{"formula": "orthorhombic ordered In0.2Ga0.2Al0.6N", "sg": "Imm2", "case": "neutral Ga on the In site (Ga_In), supercell size: 50 atoms", "xc": "PBEsol", "calculated max. energy gap near EF [eV]": 2.089, "calculated energy gap between occupied and unoccupied states [eV]": 2.089}
{"formula": "triclinic LaAu10Ag2", "sg": "P-1", "case": "neutral H interstitial (H_i), pure-element reservoirs, 26-atom supercell", "xc": "r2SCAN+SOC", "remark": "doubtful: it includes the strain energy of another functional's geometry", "E_f [eV]": 0.7}
{"formula": "ZnAl2O4 spinel", "sg": "Fd-3m", "xc": "HSE06", "calculated max. energy gap near EF [eV]": 5.978, "calculated energy gap between occupied and unoccupied states [eV]": 5.978}
{"formula": "triclinic MnVP2O8F2", "sg": "P-1", "case": "neutral O vacancy (Vac_O) (site 2 of 4), pure-element reservoirs, 28-atom supercell", "xc": "HSE06", "E_f [eV]": 0.9}